compound, case, functional, remark, result
bare Cu2O(111), "ordered monolayer of the carboxylic acid C19H38O2 (R-COOH → RCOO* + H*, R = octadecyl, H* on a surface anion)", optB88-vdW on rev-vdW-DF2 geometries, "not checked against measurements; a non-stoichiometric surface may be more stable; a small difference, which magnifies errors; at one density or more, not every molecule is bonded to the surface; at one density or more, protons moved, so the layer isn't quite the equation's product; at one density or more, includes a rearrangement of the surface", "ΔE per added molecule (3.23 → 4.84 molecules/nm², ΔE < 0 favorable) -3.4 eV"
amorphous HfO2 with 6.7 OH/nm², "inhibitor layer of butylphosphonic acid (bound by BuPO3H2 + OH* → PC4H10O3* + H2O), lateral cell area: 1.19 nm²", optB88-vdW//r2SCAN+rVV10, r2SCAN+rVV10 missed its lab check on layers' densities and losses; one patch of a glass that a learned potential made; sensitive to the site; some protons have moved, reaction energy per molecule for raising the grafting density from 0 to 0.8 nm⁻² -2.03 eV; reaction energy per molecule for raising the grafting density from 0.8 to 1.7 nm⁻² -2.02 eV; reaction energy per molecule for raising the grafting density from 1.7 to 2.5 nm⁻² -1.92 eV; reaction energy per molecule for raising the grafting density from 2.5 to 3.3 nm⁻² -1.36 eV; reaction energy per molecule for raising the grafting density from 3.3 to 4.2 nm⁻² -1.08 eV